transition-state theory on r2SCAN+rVV10 (no better than guessing on published processes) run on uncovered Cu(111) compared with a SiOCH surrogate, methylated amorphous SiO2 carrying 2.8 Si-bound CH3 and 1.4 OH per nm², initial uptake of bis(hexafluoroacetylacetonato)copper with no inhibitor, precursor at 10 Pa (remark: this method missed its lab check on sticking probabilities; first steps on ideal surfaces, not a film's selectivity; one patch of a glass that a learned potential made; the slab may have a lower form; this approach missed its lab check on selectivity; uptake on Cu(111) may be too high) finished: log10 of the Cu(111)/SiOCH uptake rate ratio at 150 °C = 7.5, log10 of the Cu(111)/SiOCH uptake rate ratio at 250 °C = 7.3, log10 of the Cu(111)/SiOCH uptake rate ratio at 350 °C = 6.6